Simulation summary

r²SCAN gives Al6PAs5 (P-4m2) (at 3 GPa) (remark: without LO-TO splitting) a highest zone-center phonon frequency of 457 cm-1.
PET-OMAD-S (machine-learned potential) gives D1a WNi4 ([110] axis strained uniaxially by +2.4%) an energy relative to the unstrained cell of 4.304 meV/atom and a uniaxial stress, positive in tension of 5.061 GPa.
r²SCAN gives HgBe5S3Se3 (P3m1) a volume of 17.5 Å³/atom.
r²SCAN gives Hg2Zn4S3Se3 (P3m1) (-1% uniaxial strain along [0001]) an energy relative to the unstrained cell of 0.683 meV/atom and a uniaxial stress, positive in tension of -0.939 GPa.
optPBE-vdW gives NbAgCo4 (F-43m) a lowest optical phonon at the zone centre (negative if imaginary) of 124.3 cm⁻¹.
HSE06 predicts that MnZn2CoSe4 (P-42m) ([001] axis strained uniaxially by +0.75%) has a computed band gap of 1.90 eV.
r²SCAN+D3(BJ) gives HfPt2Se3Te3 (P3m1) a lowest optical phonon at the zone centre (negative if imaginary) of 21.71 cm⁻¹.
PBEsol+D3(BJ) predicts that CsClF6 (R-3) has a mean electronic relative permittivity of 2.424, a long-wavelength refractive index (mean over directions) of 1.557 and a birefringence (extraordinary less ordinary index) of 0.021.